DFT results

| Crystal | Space group | System | Theory | Remark | Result | observed |
|---|---|---|---|---|---|---|
| Ge3Si | P-4m2 | +3% [001] uniaxial strain, lateral dimensions fixed | r2SCAN-L | - | elastic strain energy 8.431 meV/atom; σ (uniaxial, tension positive) 3.452 GPa | - |
| 211 MAX phase Ti2AlC | - | - | DFT-r2SCAN | - | intrinsic resistivity at 300 K 11.1 micro-ohm cm | resistivity = 22.6 μΩ cm (298 K, electrical conductivity) |
| L12 Ag3Mg | Pm-3m | - | DFT-PBEsol | doubtful | average vF 11.99 10⁵ m/s | - |
| CaAg4P2 | R-3m | - | MACE-MPA-0 (machine-learned potential) | without LO-TO splitting | highest Γ-point phonon frequency 208 cm-1 | - |